Task: estimate the hybrid DFT (HSE06) result for a (001)-oriented film of Ni3Bi2Te2 (slab thickness of about 12 Å, indexed in the ordered cell, Bi atoms nearest the surface replaced with As).
Answer: density of states within about 0.2 eV of the Fermi level 0.405 states/eV per atom